Calculated properties

| Formula | Symmetry | Theory | Result |
|---|---|---|---|
| Ni3Li3Ga2 | No. 47 | r²SCAN | bulk modulus 94 GPa |
| MgV5O12 | No. 5 | HSE06 | net magnetic moment 0.17 μB/atom |